Calculated properties

Sn3Si5 (P-43m), neutral Si vacancy (next to 4 Si), 32-atom cell by r2SCAN+rVV10 (remark: doubtful: the moment doesn't fit the electron count, so bands are partly filled on this k-mesh) => total magnetization of the cell 0.650 μB, maximum spin magnetic moment on a single atom 0.021 μB
KLaTi<sub>2</sub>O<sub>6</sub> (P4/mmm, tetragonal), Sb-on-Ti substitution, x_Sb = 25% by PBE (remark: doubtful: the moment doesn't fit the electron count, so bands are partly filled on this k-mesh) => total magnetization of the cell 0.563 μB, maximum spin magnetic moment on a single atom 0.358 μB
orthorhombic KCNS, O-on-N substitution, 1 out of 8 by r2SCAN => total magnetization of the cell 1 μB, maximum spin magnetic moment on a single atom 0.155 μB
GeSi3 (P3m1), P substituting for Si (site 6 of 9), 11.1% P by optB86b-vdW (remark: doubtful) => total magnetization of the cell 0.145 μB, maximum spin magnetic moment on a single atom 0.020 μB
strontium hydride bromide (P4/nmm, tetragonal), neutral Br vacancy defect, cell size N<sub>atoms</sub> = 24 by AM05 => total magnetization of the cell 1 μB, maximum spin magnetic moment on a single atom 0.159 μB
CdNiO2 (R-3m), neutral Cd-on-Ni antisite, 28-atom cell by PBEsol => total magnetization of the cell 11.97 μB, maximum spin magnetic moment on a single atom 1.492 μB
ordered Hg<sub>0.5</sub>Zn<sub>0.5</sub>S (P3m1, trigonal), Sb-on-Hg substitution (site 2 of 3), 1 out of 9 by PBE (remark: doubtful) => total magnetization of the cell 0.334 μB, maximum spin magnetic moment on a single atom 0.038 μB
barium calcium tungstate (I4/m, tetragonal), neutral Ba vacancy defect, cell size N<sub>atoms</sub> = 30 by PBEsol => total magnetization of the cell 1.998 μB, maximum spin magnetic moment on a single atom 0.256 μB